Simulation summary

formula	space group	functional	C13 [GPa]	C33 [GPa]	C44 [GPa]	largest local spin magnetic moment μ_spin [μB]	isotropic Poisson ratio (VRH)	polycrystalline longitudinal sound velocity [km s⁻¹]
Ir₈Fe	I4/mmm, no. 139	r2SCAN	235.2	553.2	242.4	3.087	0.250	5.413